* rhombohedral RbHS (rubidium hydrogen sulfide) [R3m], (112̄0) slab, slab thickness = 15.5 Å: hybrid DFT (HSE06) CBM depth below vacuum 1.38 eV
* trigonal Al1 In1 N3 Sc1 [P3m1], neutral Al vacancy (VAl) (site 1 of 2), supercell size: 36 atoms, reference: pure elements: SevenNet-0 (machine-learned potential) formation enthalpy 7.31 eV
* trigonal Bi2 Ni1 Ti6 [P31m], neutral O in an interstitial position (Oᵢ), supercell of 27 atoms: hybrid DFT (HSE06) near-Fermi-level density of states (DOS, window half-width ≈ 0.4 eV) 0.573 states/eV per atom
* Ti3SnC [P4/mbm], (100) surface, 5.9 Å film: DFT (r2SCAN) vacuum work function 2.81 eV